Calculated properties

Compound; Symmetry; Case; Functional; Remark; Result; experiment
orthorhombic perovskite CaZrO3; -; (100) facet, film thickness 11.6 Å; DFT (LDA); -; electron affinity 2.37 eV; -
NbWS2Se2; -; neutral Va_W defect in a sheet, 36-atom simulation cell; DFT-PBEsol; -; density of states within about 0.4 eV of the Fermi energy 0.520 states/eV per atom; -
BaSe2; C2/c; (010) surface, 9.6 Å film; r²SCAN+D3(BJ); -; surface formation energy 0.69 J/m^2; -
trigonal TiWCN; P3m1; -; MACE-MPA-0 (machine-learned potential); -; bulk modulus B0 294 GPa; -
trigonal ZnCdCl3Br; P3m1; -; PET-MAD-S 1.6+D3(BJ) (machine-learned potential); doubtful: the cell and its end members may not have kept one structure; mixing enthalpy with respect to P3m1 Cd2Cl3Br and P3m1 Zn2Cl3Br 14.1 meV per atom; -
W2MoS4Se2; Cm; sheet, 2 layers; HSE06@PBE; doubtful; E_vac − E_VBM 5.77 eV; -
Li2MnF6; P42/mnm; neutral Li vacancy, 36-atom cell; DFT-PBEsol; -; "net magnetic moment of the simulation cell (spin only) 11 μ_B; largest local spin magnetic moment μ_spin 2.616 μ_B"; -
hexagonal ZrN; P6_3/mmc; (10-10) facet, film thickness 11.0 Å; DFT-PBE; -; E_vac − EF 3.94 eV; ZrN (Fm-3m): work function = 3.9 eV
Au; -; slab cut parallel to the (111) plane, film thickness ~12 Å; DFT (LDA); -; E_vac − EF 5.59 eV; -
orthorhombic Ga2AlNAs2; Imm2; (010) facet, film thickness 3.8 Å; DFT-PBE; -; "average distance from each atom to its closest neighbor 2.156 Å; geometric slab thickness excluding atomic radii 3.701 Å; shortest interatomic distance 1.883 Å"; -
tetragonal CsK; P4/mmm; (101) facet, film thickness 11.7 Å; WC; -; density of states within about 0.2 eV of the Fermi energy 0.930 states/eV per atom; -
trigonal Al2Ni; P-3m1; (11-20) facet, film thickness 9.7 Å; MACE-MPA-0 (machine-learned potential); -; surface formation energy 1.27 J/m^2; -
trigonal GaAlN2; P3m1; neutral O_i defect, 48-atom cell, μi = μi(pure element); DFT-PBE; -; formation enthalpy 1.37 eV; -
orthorhombic HfPtGe2; Pmn2_1; -; optB86b-vdW; -; calculated Eg 0.00 eV; -
orthorhombic TiW; Cmmm; (010) facet, film thickness 11.3 Å; DFT-PBEsol; -; E_vac − EF 4.73 eV; -
orthorhombic BaH2; Pnma; -; DFT-PBE; -; calculated Eg 2.72 eV; -